First-principles data

r2SCAN run on Ga at the Σ3 (111)[1-10] symmetric tilt grain boundary in bcc Mo, substituting on the most open Mo site, one solute atom per 0.69 nm² (remark: this method missed its lab check) finished: segregation energy from a substitutional site in bulk Mo (negative if bound) = -0.44 eV